{"compound": "Mo1 Se4 W1", "space_group": "P6̄m2, hexagonal", "method": "r2SCAN+D3(BJ)", "orientationally averaged effective hole mass (harmonic average) [m_e]": 0.868}
{"compound": "Ge1 N4 Si2", "space_group": "Cc, monoclinic", "system": "uniaxial [001] strain of -3%", "method": "PBE+D3(BJ)", "remark": "doubtful", "orientationally averaged effective hole mass (harmonic average) [m_e]": 1.208}
{"compound": "Ga1 N3 Y2", "space_group": "P3m1, trigonal", "method": "DFT (PBEsol)", "orientationally averaged effective hole mass (harmonic average) [m_e]": 1.871, "shear modulus (VRH average) [GPa]": 29.99, "VRH-averaged elastic modulus E [GPa]": 83.20, "elastic stiffness c11 [GPa]": 175.7, "elastic stiffness c12 [GPa]": 88.79}
{"compound": "CsRbSiBrI5", "space_group": "Imm2", "system": "+2.4% biaxial strain in the (001) plane", "method": "GLLB-SC", "remark": "doubtful", "orientationally averaged effective hole mass (harmonic average) [m_e]": 1.005}
{"compound": "LiCuCl2", "space_group": "R-3m", "system": "at 3 GPa", "method": "r2SCAN meta-GGA", "orientationally averaged effective hole mass (harmonic average) [m_e]": 1.784}
{"compound": "Pd3Nb2Se8", "space_group": "Pbam", "method": "revPBE", "remark": "doubtful", "orientationally averaged effective hole mass (harmonic average) [m_e]": 0.725}
{"compound": "C2 Si1 Sn1", "space_group": "P3m1, trigonal", "method": "DFT (PBEsol)", "orientationally averaged effective hole mass (harmonic average) [m_e]": 0.469, "shear modulus (VRH average) [GPa]": 116.3, "VRH-averaged elastic modulus E [GPa]": 283.9, "elastic stiffness c11 [GPa]": 334.2, "elastic stiffness c12 [GPa]": 95.17}
{"compound": "Co1 Fe1 La2 O6", "space_group": "P1̄, triclinic", "method": "DFT (PBEsol)", "remark": "doubtful: the gap is so narrow that the bands may be inverted", "orientationally averaged effective hole mass (harmonic average) [m_e]": 0.455}
{"compound": "Br1 Hg1", "space_group": "I4/mmm, tetragonal", "system": "uniaxial [100] strain of -1.6%", "method": "r2SCAN meta-GGA", "orientationally averaged effective hole mass (harmonic average) [m_e]": 0.715}
{"compound": "tetragonal BaTiO3", "space_group": "P4mm", "system": "-1.5% uniaxial strain along [001]", "method": "GLLB-SC", "remark": "doubtful", "orientationally averaged effective hole mass (harmonic average) [m_e]": 1.405}
{"compound": "As2 Br1 I1 O2", "space_group": "P4mm, tetragonal", "method": "DFT-LDA", "remark": "doubtful: the gap is so narrow that the bands may be inverted", "orientationally averaged effective hole mass (harmonic average) [m_e]": 0.438}
{"compound": "As2 Rb2 Sn1", "space_group": "Ibam, orthorhombic", "method": "DFT (PBEsol)", "orientationally averaged effective hole mass (harmonic average) [m_e]": 1.020}